With r2SCAN on r2SCAN+rVV10 geometries, we obtain for a C atom (in C8H21N2Si; bonded to 2 H, N and C; C-N 1.46 Å, C-C 1.52 Å; one of 2 alike) of reacted SiH2(NEt2)2 (split into C8H21N2Si (on W) and H (on W)) on pristine tungsten (110) substrate (surface coverage 0.67 nm⁻²) (remark: other products may be lower) a ground-state QTAIM charge of C of 0.41 e. Calculations on a C atom (in C2H5Ga; bonded to 2 H, C and Ga) of reacted GaEt3 (split into C2H5Ga (on Ir) and 2 × C2H5 (on Ir)) on bare Ir(111) (coverage 0.98 per nm²) with r2SCAN on r2SCAN+rVV10 geometries (remark: other products may be lower) yield a ground-state QTAIM charge of C of -0.36 e, a q_Bader(C) with the core hole (hole charge included) of -1.16 e and an increase in the adsorbate's Bader electron population with the core hole (an overestimate of the charge transfer) of 0.80. With r2SCAN on r2SCAN+rVV10 geometries, we obtain for a C atom (in CH3; bonded to 3 H, and to Si of the surface; one of 2 alike) of reacted GaMe3 (split into CH3Ga (on N) and 2 × CH3 (on Si)) on clean β-Si3N4(10-10) surface (surface coverage 0.76 nm⁻²) (remark: other products may be lower) a ground-state QTAIM charge of C of -0.81 e, a q_Bader(C) with the core hole (hole charge included) of -1.43 e, an increase in the adsorbate's Bader electron population with the core hole (an overestimate of the charge transfer) of 0.22 and a max–min spread in initial-state C 1s chemical shifts among like atoms of 0.19 eV. Calculations on a C atom (bonded to H, 2 C and Co; one of 5 alike) of intact adsorbed CoCp(CO)2 on clean MgO(100) surface (surface coverage 0.71 nm⁻²) with r2SCAN on r2SCAN+rVV10 geometries yield a ground-state QTAIM charge of C of -0.03 e and a max–min spread in initial-state C 1s chemical shifts among like atoms of 0.43 eV. With r2SCAN on r2SCAN+rVV10 geometries, we obtain for a C atom (in C5CrO5; bonded to O and Cr; C-O 1.15 Å, C-Cr 1.84 Å) of the adsorbed product of the step Cr(CO)6 → Cr(CO)5* + CO on OH-terminated m-HfO2(-111) (terminal OH: 2.3 nm⁻², bridging OH: 2.3 nm⁻²) (surface coverage 0.76 nm⁻²) (remark: the product may have lower forms; less sure, as electrons probably drifted into a level that the hole pulls down) a q_Bader(C) with the core hole (hole charge included) of 0.32 e and an increase in the adsorbate's Bader electron population with the core hole (an overestimate of the charge transfer) of 0.16. With r2SCAN on r2SCAN+rVV10 geometries, we obtain for a C atom (in C2H8N, which has no bond to the surface; bonded to 3 H and N; one of 2 alike) of reacted HNMe2 (turned into C2H8N (with H from the slab, with no bond to the surface)) on hydroxylated (0001)-oriented α-Al2O3 slab with 5.1 singly coordinated and 5.1 bridging OH groups per nm² (surface coverage 0.73 nm⁻²) (remark: other products may be lower) a ground-state QTAIM charge of C of 0.38 e, a q_Bader(C) with the core hole (hole charge included) of -0.76 e, an increase in the adsorbate's Bader electron population with the core hole (an overestimate of the charge transfer) of 0.09 and a max–min spread in initial-state C 1s chemical shifts among like atoms of 0.19 eV. Calculations on a C atom (in C2H2; bonded to H and C, and to Si of the surface) of reacted C2H2 (inserted into a surface Ge-Si bond) on H:Si0.5Ge0.5(100)-(2×1) with both atoms of every dimer singly H-terminated (surface coverage 0.82 nm⁻²) with r2SCAN on r2SCAN+rVV10 geometries (remark: one random arrangement of the alloy; other products may be lower; less sure, as electrons probably drifted into a level that the hole pulls down) yield a q_Bader(C) with the core hole (hole charge included) of -1.48 e and an increase in the adsorbate's Bader electron population with the core hole (an overestimate of the charge transfer) of 0.56. Calculations on a C atom (bonded to 2 H and 2 C) of intact adsorbed (3-aminopropyl)triethoxysilane on pristine copper (111) substrate (surface coverage 0.67 nm⁻²) with r2SCAN on r2SCAN+rVV10 geometries yield a ground-state QTAIM charge of C of 0.03 e, a q_Bader(C) with the core hole (hole charge included) of -1.06 e and an increase in the adsorbate's Bader electron population with the core hole (an overestimate of the charge transfer) of 0.34. With r2SCAN on r2SCAN+rVV10 geometries, we obtain for a C atom (in C5HF6O2; bonded to H and 2 C) of reacted hexafluoroacetylacetone (enol) (split into C5HF6O2 (on In) and H (on O)) on fluorinated bixbyite In2O3(111), with 3.4 bridging F per nm² (coverage 0.56 per nm²) (remark: other products may be lower) a ground-state QTAIM charge of C of 0.18 e, a q_Bader(C) with the core hole (hole charge included) of -1.22 e and an increase in the adsorbate's Bader electron population with the core hole (an overestimate of the charge transfer) of 0.16. Calculations on a C atom (bonded to O and 2 C) of intact adsorbed hexafluoroacetylacetone (enol) on bare In0.5Ga0.5As(110) (coverage 0.69 per nm²) with r2SCAN on r2SCAN+rVV10 geometries (remark: the alloy is an ordered stand-in) yield a ground-state QTAIM charge of C of 0.57 e. With r2SCAN on r2SCAN+rVV10 geometries, we obtain for a C atom (bonded to 2 H, N and C; one of 4 alike) of intact adsorbed Zr(NEtMe)4 on pristine molybdenum (110) substrate (surface coverage 0.65 nm⁻²) a ground-state QTAIM charge of C of 0.33 e, a q_Bader(C) with the core hole (hole charge included) of -0.76 e, an increase in the adsorbate's Bader electron population with the core hole (an overestimate of the charge transfer) of 0.57 and a max–min spread in initial-state C 1s chemical shifts among like atoms of 0.46 eV. With r2SCAN on r2SCAN+rVV10 geometries, we obtain for a C atom (bonded to 2 H, N and C; one of 4 alike) of intact adsorbed Zr(NEtMe)4 on hydroxylated monoclinic ZrO2(-111), with 4.5 bridging OH per nm² (coverage 0.75 per nm²) (remark: a bond of the surface opens) a ground-state QTAIM charge of C of 0.41 e, a q_Bader(C) with the core hole (hole charge included) of -0.73 e, an increase in the adsorbate's Bader electron population with the core hole (an overestimate of the charge transfer) of 0.15 and a max–min spread in initial-state C 1s chemical shifts among like atoms of 0.33 eV. Calculations on a C atom (bonded to H and 2 C, and to Si of the surface) of adsorbed MgCp2 (with a ligand detached from its metal) on clean NiSi(010) surface (indexed in Pnma with b as the shortest axis) (surface coverage 0.89 nm⁻²) with r2SCAN on r2SCAN+rVV10 geometries (remark: the thin slab distorts; the surface is metastable, as it has a lower form; partly dissociated, with a bond stretched by over 18%; at best metastable, as a reacted form is lower) yield a ground-state QTAIM charge of C of -0.58 e, a q_Bader(C) with the core hole (hole charge included) of -1.40 e and an increase in the adsorbate's Bader electron population with the core hole (an overestimate of the charge transfer) of 0.62. Calculations on a C atom (in COS; bonded to O and S, and to C of the surface) of reacted COS (turned into C2H3OS (with CH3 from the slab, on Si)) on TMS-functionalized α-cristobalite SiO2(101) with 2.4 O-TMS and 2.4 OH per nm² (surface coverage 0.61 nm⁻²) with r2SCAN on r2SCAN+rVV10 geometries (remark: one of several forms of this termination; other products may be lower; less sure, as electrons probably drifted into a level that the hole pulls down) yield a q_Bader(C) with the core hole (hole charge included) of -0.52 e and an increase in the adsorbate's Bader electron population with the core hole (an overestimate of the charge transfer) of 0.63. Calculations on a C atom (in C2H6Al; bonded to 3 H and Al; C-Al 1.95 Å) of the adsorbed product of the step AlMe3 → AlMe2* + Me* on clean GaAs(110) surface (surface coverage 0.74 nm⁻²) with r2SCAN on r2SCAN+rVV10 geometries (remark: the product may have lower forms) yield a ground-state QTAIM charge of C of -0.74 e, a q_Bader(C) with the core hole (hole charge included) of -1.38 e and an increase in the adsorbate's Bader electron population with the core hole (an overestimate of the charge transfer) of 0.21. Calculations on a C atom (bonded to H, N and C; one of 2 alike) of intact adsorbed pyridine on clean Cu2O(111) surface (surface coverage 0.81 nm⁻²) with r2SCAN on r2SCAN+rVV10 geometries (remark: another termination may be more stable; the surface is metastable, as it has a lower form; includes a rearrangement of the slab) yield a ground-state QTAIM charge of C of 0.45 e and a max–min spread in initial-state C 1s chemical shifts among like atoms of 0.07 eV. Calculations on a C atom (bonded to N and 3 C) of intact adsorbed Ta(NtBu)(NEt2)3 on bare TiSi2 (001) substrate (C54 phase) (surface coverage 0.64 nm⁻²) with r2SCAN on r2SCAN+rVV10 geometries (remark: the thin slab distorts; the surface is metastable, as it has a lower form; partly dissociated, with a bond stretched by over 18%; at best metastable, as a reacted form is lower; a bond of the surface opens) yield a ground-state QTAIM charge of C of 0.50 e, a q_Bader(C) with the core hole (hole charge included) of -0.62 e and an increase in the adsorbate's Bader electron population with the core hole (an overestimate of the charge transfer) of 0.59. Calculations on a C atom (in C4H10Al; bonded to 2 H, C and Al; one of 2 alike) of the adsorbed product of the step O-H* + AlEt3 → O-AlEt2* + C2H6 on hexagonal La2O3(0001) hydroxylated to 10.0 OH groups/nm² (surface coverage 0.83 nm⁻²) with r2SCAN on r2SCAN+rVV10 geometries (remark: one of several forms of this termination; the surface is metastable, as it has a lower form; the product may have lower forms; a little less sure, as it converged slowly) yield a q_Bader(C) with the core hole (hole charge included) of -1.27 e and an increase in the adsorbate's Bader electron population with the core hole (an overestimate of the charge transfer) of 0.12. With r2SCAN on r2SCAN+rVV10 geometries, we obtain for a C atom (bonded to 3 H and N; one of 2 alike) of intact adsorbed HNMe2 on hydroxyl-covered wurtzite-type ZnO(0001) bearing 5.6 bridge-bonded OH groups per square nanometer (surface coverage 0.92 nm⁻²) (remark: the slab has an unscreened polarization field; a bond of the surface opens) a ground-state QTAIM charge of C of 0.30 e, a q_Bader(C) with the core hole (hole charge included) of -0.79 e and an increase in the adsorbate's Bader electron population with the core hole (an overestimate of the charge transfer) of 0.17. With r2SCAN on r2SCAN+rVV10 geometries, we obtain for a C atom (bonded to 3 H and C; C-C 1.49 Å) of intact adsorbed acetylacetone (enol) on pristine platinum (111) substrate (surface coverage 0.94 nm⁻²) a ground-state QTAIM charge of C of -0.01 e, a q_Bader(C) with the core hole (hole charge included) of -1.15 e and an increase in the adsorbate's Bader electron population with the core hole (an overestimate of the charge transfer) of 0.56. Calculations on boron on the silicon site next to germanium on the silicon site in 4H-SiC (4H polytype, charge -1, on the Si site with 4 C at 1.89 to 1.90 Å, atom: C with 1 B at 1.74 Å, 2 Si at 1.88 Å and 1 Ge at 1.96 Å, 1.7 Å from the defect) with r²SCAN yield a C Bader charge q (ground state) of -2.30 e and a Bader charge difference Δq of C (defective minus pristine crystal) of 0.47 e. Calculations on the V_N–C complex in NbN (P-6m2) (C adjacent to 6 Nb and 2 N) with r²SCAN yield a C Bader charge of -1.60 e and a QTAIM atomic basin volume of C of 10.6 Å^3. Calculations on a C atom (in C10H24N3W; bonded to N and 3 C; one of 2 alike) of reacted W(NtBu)2(NMe2)2 (split into C10H24N3W (on Al and N) and C2H6N (on Al)) on bare AlN(10-10) (coverage 0.59 per nm²) with r2SCAN on r2SCAN+rVV10 geometries (remark: other products may be lower) yield a ground-state QTAIM charge of C of 0.42 e, a q_Bader(C) with the core hole (hole charge included) of -0.67 e, an increase in the adsorbate's Bader electron population with the core hole (an overestimate of the charge transfer) of 0.22 and a max–min spread in initial-state C 1s chemical shifts among like atoms of 0.23 eV. With r2SCAN on r2SCAN+rVV10 geometries, we obtain for a C atom (in C4H10N; bonded to 2 H, N and C; one of 2 alike) of the adsorbed product of the step SiH2(NEt2)2 → SiH2(NEt2)* + NEt2* on p(2×2) asymmetric-dimer reconstruction of clean Ge(100) (surface coverage 0.78 nm⁻²) (remark: the product may have lower forms) a ground-state QTAIM charge of C of 0.38 e, a q_Bader(C) with the core hole (hole charge included) of -0.73 e and an increase in the adsorbate's Bader electron population with the core hole (an overestimate of the charge transfer) of 0.20.